First-principles data

Zr-Nb-W compound ZrNb2W3 [P4/mmm]; PBEsol; DOS within ~0.2 eV of E_F 0.977 states/eV per atom; Voigt–Reuss–Hill shear modulus 62.14 GPa; VRH Young's modulus 170.1 GPa; elastic stiffness c11 320.8 GPa; elastic stiffness c12 171.0 GPa; elastic stiffness c13 162.0 GPa